Calculated properties

compound & symmetry & system & method & remark & substitution energy [eV] \\
\hline
Al$_{4}$SbAs$_{3}$ & P-43m & point defect P$_{Sb}$, 1-in-4 replacement & DFT (LDA) & doubtful: it includes the strain energy of another functional's geometry & -1.10 \\
3C-SiC & F-43m & In substituting for Si, 1 in 16 & DFT (LDA) & doubtful: it includes the strain energy of another functional's geometry & 4.20 \\
kesterite-type ZnCu$_{2}$SiSe$_{4}$ & - & point defect Ga$_{Si}$, 1-in-4 replacement & DFT (PBEsol) & - & -0.24 \\
Mo$_{7}$WN$_{8}$ & Pmm2 & point defect Sn$_{Mo}$ (site 3 of 5), 1-in-14 replacement & DFT (PBEsol) & - & 3.83 \\
CeMo2CSi2 & Cmmm & Lu substituting for Ce, under +1% of biaxial strain in the (110) plane (on the ordered crystal's own axes), 1 in 4 & DFT (PBEsol) & doubtful & 0.58 \\
Sb$_{4}$S$_{3}$Te$_{3}$ & - & point defect N$_{S}$ (5-fold site) in a sheet, 1-in-6 replacement & MACE-MPA-0 (machine-learned potential) & - & 2.23 \\
TaZr$_{2}$HfS$_{8}$ & - & point defect Sc$_{Zr}$ (site 1 of 2) in a sheet, 1-in-4 replacement & DFT (PBEsol) & - & -0.39 \\
MoMg$_{2}$N$_{2}$Cl & P-6m2 & point defect Bi$_{Mo}$, 1-in-4 replacement & PET-MAD-S 1.6 (machine-learned potential) & - & 3.75 \\
GeSe & - & point defect Al$_{Ge}$ in a sheet, +0.75% in-plane biaxial strain, 1 in 16 substituted & DFT (PBE) & doubtful: it includes the strain energy of another functional's geometry & -0.69 \\
ReSnS$_{4}$ & P-6m2 & point defect I$_{S}$ (next to 3 Re), 1-in-16 replacement & MACE-MPA-0 (machine-learned potential) & doubtful: it includes the strain energy of another functional's geometry & 0.58 \\
TiZrPb$_{2}$O$_{6}$ & P4mm & point defect Al$_{Pb}$, 1-in-6 replacement & SevenNet-0 (machine-learned potential) & - & -1.86 \\
rutile-type IrO$_{2}$ & - & point defect N$_{O}$, 1-in-16 replacement & SevenNet-l3i5 (machine-learned potential) & - & 2.55 \\
Na3AsS4 & I-43m & Ge substituting for As, 1 in 4 & PW91 & doubtful: it includes the strain energy of another functional's geometry & 0.10 \\
ZrSe$_{2}$ & P-3m1 & point defect Cl$_{Se}$, doped at 1 in 18, biaxially strained by +0.75% in the (0001) plane & DFT (PBE) & doubtful: it includes the strain energy of another functional's geometry & -0.81 \\
Li7Pb2 & Cmmm & Sb substituting for Pb (next to 13 Li and 1 Pb), 1 in 8 & DFT (PBEsol) & doubtful: it includes the strain energy of another functional's geometry & -1.02 \\
Si & P-1 & point defect C$_{Si}$ (site 4 of 4), 1-in-32 replacement & SevenNet-0 (machine-learned potential) & - & 1.31 \\
RuO2 & P42/mnm & Al substituting for Ru, 1 in 8 & DFT (PBEsol) & - & -4.31 \\
W$_{3}$TaSi$_{8}$ & P4/mmm & point defect Mo$_{W}$ (site 2 of 2), 1-in-6 replacement & DFT (r2SCAN) & - & -0.40 \\
Ga7AlN8 & Cm & P substituting for N (site 2 of 6), 1 in 24 & r2SCAN+D3(BJ) & doubtful: it includes the strain energy of another functional's geometry & 2.50 \\
ScAl2N3 & P-3m1 & C substituting for N (next to 1 Al and 4 Sc), 1 in 18 & DFT (PBE) & - & 4.53 \\
PtTaSe$_{4}$ & P-3m1 & point defect P$_{Se}$ (next to 3 Pt), 1-in-16 replacement & DFT (LDA) & doubtful: it includes the strain energy of another functional's geometry & 0.44 \\
ZrHfH$_{4}$ & Imma & point defect Ti$_{Zr}$ (site 2 of 2), 1-in-4 replacement & DFT (r2SCAN) & - & 0.41 \\
GeSiO$_{4}$ & Cmmm & point defect Cl$_{O}$ (next to 1 Ge and 2 Si), 1-in-16 replacement & PBE+D3(BJ) & doubtful: it includes the strain energy of another functional's geometry & 5.36 \\
Al$_{2}$Zr$_{5}$C$_{3}$ & C2/m & point defect N$_{C}$ (site 2 of 2), 1-in-9 replacement & SevenNet-0 (machine-learned potential) & - & -1.83 \\
WTaN$_{2}$ & Pmm2 & point defect Ru$_{Ta}$ (site 2 of 2), 1-in-6 replacement & r2SCAN+SOC & doubtful: it includes the strain energy of another functional's geometry & 2.77 \\
Nb$_{2}$Cs$_{2}$I$_{3}$Br$_{3}$ & Amm2 & point defect Cl$_{I}$ (5-fold site), 1-in-9 replacement & DFT (LDA) & - & -0.74 \\
Sn$_{2}$Ag & Fm-3m & point defect In$_{Sn}$, 1-in-16 replacement & MACE-MPA-0 (machine-learned potential) & - & -0.13 \\
CdPt$_{5}$As & P4/mmm & point defect P$_{As}$, 1-in-4 replacement & WC & doubtful: it includes the strain energy of another functional's geometry & -1.04 \\
Ge$_{7}$C & P-43m & point defect As$_{C}$, 1-in-4 replacement & MACE-MPA-0 (machine-learned potential) & - & -2.10 \\
Co3PdSi4 & R3 & Al substituting for Co, 1 in 12 & DFT (PBE) & doubtful: it includes the strain energy of another functional's geometry & 2.06 \\
Ga$_{3}$AlN$_{4}$ & P3m1 & point defect O$_{N}$ (site 4 of 4), 1-in-16 replacement & PBE+D3(BJ) & doubtful: it includes the strain energy of another functional's geometry & -0.87 \\
Cu$_{2}$BaPAs & I4mm & point defect Si$_{As}$, 1-in-5 replacement & SevenNet-l3i5 (machine-learned potential) & - & 0.59 \\